Calculated properties

At the PBEsol+D3(BJ) level, a (112̄0)-oriented trigonal HgCd₂S₃ surface (P3m1) (thickness t = 4.1 Å) shows an IP of 5.69 eV.